Computed values

According to DFT (LDA), the (010) surface of orthorhombic MnNiGe (space group Pnma) (7.3 Å film) has a computed E_gap of 0.00 eV. At the DFT (PBEsol) level, Ag substituting for Zn (site 1 of 2) in InZnBr3 (space group P1) (1 in 6) shows a lattice parameter a of 6.321 Å, a unit cell dimension b of 6.669 Å, a lattice constant c of 8.392 Å, a ⟨d_NN⟩ (dopant site, 4-fold coordination) of 2.657 Å and a change in cell volume per atom of -3.439 %. According to DFT (r2SCAN), a film, in (110) orientation, of SnZr8 (film thickness ~14 Å, {100}-oriented with respect to the parent cubic axes, Sc in place of the outermost Zr) has a WF of 3.39 eV. According to mBEEF, a neutral Sc-on-Ag antisite in ScZrIrAg (space group F-43m) (32-atom cell) has a D(E) averaged from about 0.4 eV below to about 0.4 eV above E_F of 0.788 states/eV per atom.